According to r2SCAN on HSE06 geometries, a vacancy–titanium defect pair (Vac_N–Ti_Si) in beta-Si3N4 (charge 0, spin 1/2, on the N site with 3 Si at a mean 1.73 Å, about Cs symmetry, nucleus: Si with 4 N at 1.71 to 1.74 Å, 3.17 Å from the atom with the most spin, mean of 2 alike) has a N↑ − N↓ in the atom's Voronoi cell of 0.001 electrons. At the r2SCAN on HSE06 geometries level, interstitial Ru in diamond cubic Si (Fd-3m) (charge -1, spin 1/2, about D2d symmetry, nucleus: Ru with 10 Si at 2.44 to 2.73 Å, part of the defect and with the most spin) shows a N↑ − N↓ in the atom's Voronoi cell of 0.581 electrons. According to r2SCAN on HSE06 geometries, a hydrogen–vacancy defect pair (H_i–Vac_Si) in zinc-blende Si0.5Ge0.5 (an ordered alloy, charge -2, spin 1/2, about Cs symmetry, nucleus: Si with 4 Ge at 2.40 to 2.42 Å, 6.3 Å from the atom with the most spin, mean of 2 alike) has a N↑ − N↓ in the atom's Voronoi cell of 0.018 electrons. According to r2SCAN on HSE06 geometries, interstitial Si in 4H-SiC (P63mc) (4H polytype, charge +3, spin 1/2, about C3v symmetry, nucleus: Si with 3 C at 1.83 Å and 6 Si at 2.36 to 2.37 Å, part of the defect and with the most spin) (remark: this charge is never the stable one) has a N↑ − N↓ in the atom's Voronoi cell of 0.344 electrons. At the PBEsol on HSE06 geometries level, a vacancy of Hf in HfO2 (Pca21) (charge -3, spin 1/2, about C1 symmetry, nucleus: Hf with 7 O at 2.02 to 2.24 Å, 2.11 Å from the atom with the most spin) (remark: this charge is never the stable one; the electron may be partly the host's own) shows a N↑ − N↓ in the atom's Voronoi cell of -0.009 electrons. At the r2SCAN on HSE06 geometries level, a rhodium substitutional on gallium in monoclinic ZnGaInO4 (P2/m) (Ga and Zn ordered in rows, charge +1, spin 1/2, about Cs symmetry, nucleus: Rh with 5 O at 1.86 to 2.05 Å, part of the defect and with the most spin) shows a N↑ − N↓ in the atom's Voronoi cell of 0.614 electrons. According to HSE06, interstitial nitrogen in ZB GaAs (charge 0, spin 1/2, about C2v symmetry, nucleus: Ga with 4 As at 2.41 to 2.44 Å, 2.41 Å from the atom with the most spin, mean of 2 alike) has a N↑ − N↓ in the atom's Voronoi cell of 0.002 electrons, a PAW-sphere s spin population of the atom of -0.004 electrons, a l = 1 component of the spin population in the atom's PAW sphere of -0.014 electrons and an integrated d spin density inside the atomic PAW sphere of 0.010 electrons. According to r2SCAN on HSE06 geometries, a vacancy of Ge next to interstitial O in diamond-cubic Ge (Fd-3m) (at the measured lattice, charge -1, spin 1/2, about Cs symmetry, nucleus: Ge with 4 Ge at 2.45 to 2.49 Å, 4.3 Å from the atom with the most spin) (remark: probably depends on the cell's size; sensitive to the k-mesh) has a N↑ − N↓ in the atom's Voronoi cell of 0.035 electrons. According to PBEsol on HSE06 geometries, an oxygen–tin defect pair (O_i–Sn_Si) in quartz (SiO2) (P3221) (charge +1, spin 1/2, about C1 symmetry, nucleus: Si with 4 O at 1.60 to 1.62 Å, 4.33 Å from the atom with the most spin) has a N↑ − N↓ in the atom's Voronoi cell of 0.000 electrons. According to r2SCAN on HSE06 geometries, a vacancy–iron defect pair (Vac_N–Fe_Ga) in wurtzite GaN (P63mc) (charge +3, spin 5/2, about C3v symmetry, nucleus: Fe with 4 N at 1.90 to 2.33 Å and 3 Ga at 2.71 Å, part of the defect and with the most spin) has a N↑ − N↓ in the atom's Voronoi cell of 3.924 electrons.